First-principles data

r²SCAN+D4 predicts that TiI2F2 in I4/mmm has a net spin moment of 0.0 μB per atom.
r²SCAN gives ScCsSiO4 in F-43m, cubic a V/N of 20 Å³/atom.
r²SCAN predicts that MgZnSi2O6 in C2/c has a density ρ of 3.69 g/cc, an energy relative to the most stable decomposition products of 5 meV/atom and an atomisation energy per atom of 5.73 eV atom⁻¹.
r²SCAN gives Li7B2N4(N3) in Cm a theoretical E_g of 2.9 eV.
GGA-PBE gives the scandium nickel silicide Sc5NiSi3 in P63/mcm, hexagonal a V/N of 18 Å³/atom.
PBE force theorem gives the manganese technetium oxide MnTcO3 in R3c, rhombohedral (transition: Néel) a θ_CW (magnetic force theorem) of -724 K, a magnon bandwidth from the magnetic force theorem of 253 meV and a spin-wave velocity (magnetic force theorem) of 21.5 km s⁻¹.
r²SCAN predicts that the nickel aluminum oxide NiAlO2 in P63/mmc, hexagonal (spin polarisation off) has a V/N of 10 Å³/atom.
r²SCAN predicts that the sodium niobium oxide Na3Nb5O10 in C2, monoclinic has a V/N of 12 Å³/atom.
HSE gives the cesium rubidium oxide CsRb3O2 in R-3m, rhombohedral a V/N of 32 Å³/atom.
r²SCAN+U gives AgCoF3 in R-3c a maximum on-site magnetic moment of 2.64 μ_B, a magnetization of 0.00 T and an energy of the lowest non-ferromagnetic order relative to the ferromagnetic state of -33.7 meV per magnetic atom.
r²SCAN+rVV10 predicts that the beryllium aluminum rhenium oxide BeAlReO6 in P21, monoclinic has a density ρ of 4.65 g/cc, an energy relative to the most stable decomposition products of 70 meV/atom and an atomisation energy per atom of 6.02 eV atom⁻¹.
r²SCAN+rVV10 gives ThNTe in P4/nmm, tetragonal a formation enthalpy of -1.6 eV atom⁻¹.
r²SCAN gives intermetallic ZrOs2Zn in Fm-3m, cubic a formation enthalpy of 0.0 eV atom⁻¹.
r²SCAN gives La3TaSb5 in P63/mcm a V/N of 28 Å³/atom.
r²SCAN+U gives the copper cobalt oxide Cu4CoO5 in C2/c, monoclinic a net spin moment of 0.0 μB per atom.
r²SCAN with spin-orbit coupling in second variation predicts that the potassium chromium fluoride KCrF4 in P4/mbm, tetragonal has a μ_orb of the most magnetic atom (r2SCAN) of -0.028 μ_B.
r²SCAN gives LiYFeH6 in F-43m a net spin moment of 0.0 μB per atom.
GGA-PBE gives CdHg2Se2Cl2 in I212121, orthorhombic a formation enthalpy of -0.6 eV atom⁻¹.
r²SCAN predicts that the manganese chromium oxide Mn3CrO6 in Ia-3, cubic has a maximum on-site magnetic moment of 3.28 μ_B, a magnetization of 0.00 T and an energy of the lowest non-ferromagnetic order relative to the ferromagnetic state of -15 meV per magnetic atom.
r²SCAN predicts that the cesium platinum iodide Cs6PtI in Fm-3m, cubic has a theoretical E_g of 0.0 eV.
the spins' linear response (PBE+U, then mean field) predicts that the potassium strontium gadolinium telluride KSr2GdTe4 in I4/mmm, tetragonal (transition: Néel) has a linear-response MFA antiferromagnetic transition temperature T_N of 15 K and a paramagnetic Curie temperature θ_p from linear-response theory of -16 K.
r²SCAN+U gives CsSnVF6 in Imma a maximum spin polarization of the current over all directions of 0.0 %, a largest altermagnetic band splitting of 0.00 eV, an avg. altermagnetic splitting ΔE_avg of 0.000 eV and an E(lowest non-altermagnetic order) − E(lowest altermagnetic order) of -0.4 meV per magnetic atom.
GGA-PBE gives the lanthanum magnesium manganese oxide La2MgMnO6 in I4/m, tetragonal a maximum on-site magnetic moment of 2.37 μ_B, a magnetization of 0.00 T and an energy of the lowest non-ferromagnetic order relative to the ferromagnetic state of -11 meV per magnetic atom.
GGA-PBEsol gives intermetallic LaAuSn in P63mc, hexagonal a net spin moment of 0.0 μB per atom.